Computed values

PET-MAD-S 1.6 (machine-learned potential) predicts that HgGaAsS (R3m) has a formation energy of -0.39 eV per atom.
DFT (PBEsol) predicts that ZrWC (P6̄2m, hexagonal) has a formation energy of 0.03 eV per atom.
BLYP predicts that TaPd (P4/nmm, tetragonal) has a volume of 17.5 Å³ per atom.
PET-OMat-S (machine-learned potential) predicts that LaPdGe (I4₁md, tetragonal) has a formation energy of -0.94 eV per atom.